Computed values

DFT (PBEsol) run on CoCuSn₂ (space group P-3m1, #164), (10-10) facet, slab thickness = 13.8 Å finished: surface energy σ = 1.25 J m⁻²